{"compound": "P42/nmc Y:ZrO2 (6.25% Y on the cation sublattice, 1.56% compensating V_O on the O sublattice, dopants filling adjacent (010) cation planes in sequence, indexed in the polar-phase cell)", "system": "variable-cell relaxation to zero stress, Zr30Y2O63 supercell", "method": "r2SCAN", "remark": "the same calculation in r2SCAN+rVV10 missed its lab check", "total energy relative to the ferroelectric orthorhombic phase (Pca21) [meV per formula unit]": 9.9}
{"compound": "Y-doped m-HfO2 (P21/c), 18.8 cat% Y, with 4.69% compensating O vacancies", "system": "fully relaxed Hf26Y6O61 supercell, one special quasi-random structure", "method": "HSE06 on r2SCAN+rVV10 geometries", "remark": "not checked against measurements; the polar phase is strongly distorted", "total energy relative to the ferroelectric orthorhombic phase (Pca21) [meV per formula unit]": -25.5}
{"compound": "tetragonal (P42/nmc) HfO2 with Y on 6.25% of the cation sites, Si on 3.12% of the cation sites and compensating vacancies on 1.56% of the O sites", "system": "stress-free, one quasi-random Hf29Y2SiO63 cell", "method": "r2SCAN+rVV10", "remark": "this method missed its lab check", "total energy relative to the ferroelectric orthorhombic phase (Pca21) [meV per formula unit]": 2.7}
{"compound": "tetragonal (P42/nmc) Hf0.5Zr0.5O2:Ba with Ba at a cation-site fraction of 9.38% and compensating V_O at an O-site fraction of 4.69%", "system": "fully relaxed Zr15Hf14Ba3O61 supercell, one special quasi-random structure", "method": "HSE06 on r2SCAN+rVV10 geometries", "remark": "the same calculation in r2SCAN+rVV10 missed its lab check; a more distorted form of the stress-free polar phase is lower; the tetragonal cell is distorted, and is tetragonal only on average", "total energy relative to the ferroelectric orthorhombic phase (Pca21) [meV per formula unit]": -44.2}
{"compound": "non-polar orthorhombic (Pbcn) HfO2 with Mn on 3.12% of the cation sites and compensating vacancies on 1.56% of the O sites", "system": "stress-free, one quasi-random Hf31MnO63 cell", "method": "LDA", "remark": "not checked against measurements", "total energy relative to the ferroelectric orthorhombic phase (Pca21) [meV per formula unit]": 132.7}
{"compound": "monoclinic HfO2, space group P21/c, with Sc on 6.25% and Ta on 6.25% of cation sites", "system": "fully relaxed Hf28Sc2Ta2O64 supercell, one special quasi-random structure", "method": "LDA", "remark": "not checked against measurements", "total energy relative to the ferroelectric orthorhombic phase (Pca21) [meV per formula unit]": -50.5}
{"compound": "ZrO2, orthorhombic Pbca, antipolar, V_O site fraction 6.25%, uncompensated", "system": "variable-cell relaxation to zero stress, Zr32O60 supercell", "method": "LDA", "remark": "not checked against measurements", "total energy relative to the ferroelectric orthorhombic phase (Pca21) [meV per formula unit]": -18.7}
{"compound": "tetragonal (P42/nmc) HfO2:Mg with Mg at a cation-site fraction of 3.12% and compensating V_O at an O-site fraction of 1.56%", "system": "fully relaxed Hf31MgO63 supercell, one special quasi-random structure", "method": "HSE06 on r2SCAN+rVV10 geometries", "remark": "the same calculation in r2SCAN+rVV10 missed its lab check", "total energy relative to the ferroelectric orthorhombic phase (Pca21) [meV per formula unit]": 56.9}
{"compound": "Y,Ga-codoped m-Hf0.5Zr0.5O2 (P21/c), 3.12% Y and 3.12% Ga per cation site, compensating V_O on 1.56% of O sites", "system": "fully relaxed Hf15Zr15YGaO63 supercell, one special quasi-random structure", "method": "LDA", "remark": "not checked against measurements", "total energy relative to the ferroelectric orthorhombic phase (Pca21) [meV per formula unit]": -36.2}
{"compound": "monoclinic Hf0.5Zr0.5O2, space group P21/c, with Y on 12.5% and Nb on 12.5% of cation sites", "system": "fully relaxed Hf12Zr12Y4Nb4O64 supercell, one special quasi-random structure", "method": "HSE06 on r2SCAN+rVV10 geometries", "remark": "not checked against measurements", "total energy relative to the ferroelectric orthorhombic phase (Pca21) [meV per formula unit]": -44.6}
{"compound": "(Lu,Nb)-codoped HfO2 in the non-polar Pbcn phase, with Lu on 12.5% and Nb on 12.5% of cation sites", "system": "fully relaxed Hf24Lu4Nb4O64 supercell, one special quasi-random structure", "method": "HSE06 on r2SCAN+rVV10 geometries", "remark": "not checked against measurements", "total energy relative to the ferroelectric orthorhombic phase (Pca21) [meV per formula unit]": -20.7}
{"compound": "antipolar orthorhombic (Pbca) HfO2 doped with 18.8 cat.% Yb, charge-compensated by oxygen vacancies on 4.69% of the O sites", "system": "fully relaxed Hf26Yb6O61 supercell, one special quasi-random structure", "method": "r2SCAN", "remark": "not checked against measurements; the polar phase is strongly distorted; a more distorted form of the stress-free polar phase is lower; the antipolar phase is strongly distorted", "total energy relative to the ferroelectric orthorhombic phase (Pca21) [meV per formula unit]": -28.9}
{"compound": "Zr:HfO2 in the antipolar Pbca phase, 75 cation% Zr", "system": "fully relaxed Zr24Hf8O64 supercell, one special quasi-random structure", "method": "HSE06 on r2SCAN+rVV10 geometries", "remark": "not checked against measurements", "total energy relative to the ferroelectric orthorhombic phase (Pca21) [meV per formula unit]": -9.0}
{"compound": "non-polar orthorhombic (Pbcn) HfO2 with Zr on 25% of the cation sites", "system": "stress-free, one quasi-random Hf24Zr8O64 cell", "method": "HSE06 on r2SCAN+rVV10 geometries", "remark": "not checked against measurements", "total energy relative to the ferroelectric orthorhombic phase (Pca21) [meV per formula unit]": 7.4}
{"compound": "antipolar orthorhombic (Pbca) Hf0.5Zr0.5O2 doped with 6.25 cat.% Ca, charge-compensated by oxygen vacancies on 3.12% of the O sites", "system": "fully relaxed Hf15Zr15Ca2O62 supercell, one special quasi-random structure", "method": "LDA", "remark": "not checked against measurements", "total energy relative to the ferroelectric orthorhombic phase (Pca21) [meV per formula unit]": -16.2}
{"compound": "monoclinic ZrO2, space group P21/c, with In on 6.25% and Ta on 6.25% of cation sites", "system": "fully relaxed Zr28In2Ta2O64 supercell, one special quasi-random structure", "method": "HSE06 on r2SCAN+rVV10 geometries", "remark": "not checked against measurements", "total energy relative to the ferroelectric orthorhombic phase (Pca21) [meV per formula unit]": -55.4}
{"compound": "aluminum- and fluorine-doped tetragonal Hf0.5Zr0.5O2 (space group P42/nmc) with Al on 12.5% of the cation sites and F on 6.25% of the anion sites", "system": "fully relaxed Hf14Zr14Al4O60F4 supercell, one special quasi-random structure", "method": "r2SCAN+rVV10", "remark": "this method missed its lab check; a more distorted form of the stress-free polar phase is lower; the tetragonal cell is distorted, and is tetragonal only on average", "total energy relative to the ferroelectric orthorhombic phase (Pca21) [meV per formula unit]": -23.1}
{"compound": "antipolar orthorhombic (Pbca) Hf0.5Zr0.5O2 doped with 3.12 cat.% Mg, charge-compensated by oxygen vacancies on 1.56% of the O sites", "system": "fully relaxed Zr16Hf15MgO63 supercell, one special quasi-random structure", "method": "r2SCAN", "remark": "not checked against measurements", "total energy relative to the ferroelectric orthorhombic phase (Pca21) [meV per formula unit]": -10.0}
{"compound": "gadolinium and niobium co-doped ZrO2, antipolar orthorhombic phase (Pbca), at 3.12% and 3.12% of cation sites, respectively", "system": "fully relaxed Zr30GdNbO64 supercell, one special quasi-random structure", "method": "HSE06 on r2SCAN+rVV10 geometries", "remark": "not checked against measurements", "total energy relative to the ferroelectric orthorhombic phase (Pca21) [meV per formula unit]": -7.1}
{"compound": "Hf0.5Zr0.5O2, tetragonal, S.G. P42/nmc, cation sites 6.25% Sc and 6.25% Ta", "system": "fully relaxed Hf14Zr14Sc2Ta2O64 supercell, one special quasi-random structure", "method": "LDA", "remark": "the same calculation in r2SCAN+rVV10 missed its lab check", "total energy relative to the ferroelectric orthorhombic phase (Pca21) [meV per formula unit]": 44.3}
{"compound": "antipolar Pbca phase of ZrO2 with 3.12% cation-site Y and 1.56% anion-site F substitution", "system": "fully relaxed Zr31YO63F supercell, one special quasi-random structure", "method": "PBEsol", "remark": "not checked against measurements", "total energy relative to the ferroelectric orthorhombic phase (Pca21) [meV per formula unit]": -10.0}
{"compound": "antipolar orthorhombic (Pbca) ZrO2 doped with 6.25 cat.% Bi, charge-compensated by oxygen vacancies on 1.56% of the O sites", "system": "fully relaxed Zr30Bi2O63 supercell, one special quasi-random structure", "method": "r2SCAN", "remark": "not checked against measurements", "total energy relative to the ferroelectric orthorhombic phase (Pca21) [meV per formula unit]": -3.4}
{"compound": "Gd-doped m-Hf0.5Zr0.5O2 (P21/c), 18.8 cat% Gd, with 4.69% compensating O vacancies", "system": "fully relaxed Hf13Zr13Gd6O61 supercell, one special quasi-random structure", "method": "HSE06 on r2SCAN+rVV10 geometries", "remark": "not checked against measurements; the polar phase is strongly distorted; a more distorted form of the stress-free polar phase is lower", "total energy relative to the ferroelectric orthorhombic phase (Pca21) [meV per formula unit]": -32.5}
{"compound": "Al,Sc-codoped m-HfO2 (P21/c), 6.25% Al and 6.25% Sc per cation site, compensating V_O on 3.12% of O sites", "system": "fully relaxed Hf28Al2Sc2O62 supercell, one special quasi-random structure", "method": "r2SCAN+rVV10", "remark": "not checked against measurements", "total energy relative to the ferroelectric orthorhombic phase (Pca21) [meV per formula unit]": -40.9}
{"compound": "Sb-doped m-ZrO2 (P21/c), 12.5 cat% Sb, with 3.12% compensating O vacancies", "system": "fully relaxed Zr28Sb4O62 supercell, one special quasi-random structure", "method": "HSE06 on r2SCAN+rVV10 geometries", "remark": "not checked against measurements", "total energy relative to the ferroelectric orthorhombic phase (Pca21) [meV per formula unit]": -44.8}
{"compound": "monoclinic (P21/c) ZrO2 with N on 3.12% of the anion sites and compensating vacancies on 1.56% of the O sites", "system": "stress-free, Zr32O61N2 cell", "method": "PBEsol", "remark": "not checked against measurements", "total energy relative to the ferroelectric orthorhombic phase (Pca21) [meV per formula unit]": -57.4}
{"compound": "(Y,Nb)-codoped HfO2 in the non-polar Pbcn phase, with Y on 3.12% and Nb on 3.12% of cation sites", "system": "fully relaxed Hf30YNbO64 supercell, one special quasi-random structure", "method": "PBEsol", "remark": "not checked against measurements", "total energy relative to the ferroelectric orthorhombic phase (Pca21) [meV per formula unit]": 60.6}
{"compound": "tetragonal (P42/nmc) Hf0.5Zr0.5O2:Y with Y at a cation-site fraction of 18.8% and compensating V_O at an O-site fraction of 4.69%", "system": "fully relaxed Hf13Zr13Y6O61 supercell, one special quasi-random structure", "method": "r2SCAN", "remark": "the same calculation in r2SCAN+rVV10 missed its lab check; the polar phase is strongly distorted; a more distorted form of the stress-free polar phase is lower; the tetragonal cell is distorted, and is tetragonal only on average; nearer to cubic than to tetragonal", "total energy relative to the ferroelectric orthorhombic phase (Pca21) [meV per formula unit]": -69.0}
{"compound": "antipolar orthorhombic (Pbca) HfO2 with Ce on 37.5% of the cation sites", "system": "stress-free, one quasi-random Hf20Ce12O64 cell", "method": "r2SCAN+rVV10", "remark": "not checked against measurements; the polar phase is strongly distorted", "total energy relative to the ferroelectric orthorhombic phase (Pca21) [meV per formula unit]": 1.0}
{"compound": "aluminum-doped monoclinic HfO2 (P21/c) with a dopant cation fraction of 6.25%, compensating oxygen vacancies at a site fraction of 1.56% and the dopants filling neighboring cation planes one by one along the polar phase's c direction", "system": "variable-cell relaxation to zero stress, Hf30Al2O63 supercell", "method": "LDA", "remark": "not checked against measurements", "total energy relative to the ferroelectric orthorhombic phase (Pca21) [meV per formula unit]": -41.7}
{"compound": "yttrium and niobium co-doped HfO2, antipolar orthorhombic phase (Pbca), at 6.25% and 6.25% of cation sites, respectively", "system": "fully relaxed Hf28Y2Nb2O64 supercell, one special quasi-random structure", "method": "PBEsol", "remark": "not checked against measurements", "total energy relative to the ferroelectric orthorhombic phase (Pca21) [meV per formula unit]": -14.9}
{"compound": "tetragonal (P42/nmc) ZrO2 doped with 6.25 at.% C (cation basis)", "system": "fully relaxed Zr30C2O64 supercell, one special quasi-random structure", "method": "r2SCAN+rVV10", "remark": "this method missed its lab check; the tetragonal cell is distorted, and is tetragonal only on average", "total energy relative to the ferroelectric orthorhombic phase (Pca21) [meV per formula unit]": 7.8}